First-principles data

Calculations on NiCo₇ [P3̄m1, #164] with DFT (r2SCAN) yield a formation energy of 0.01 eV/atom.
With r2SCAN+rVV10, we obtain for V₂Nb₂O₇F₅ [P1, #1] a calculated E_gap of 0.57 eV.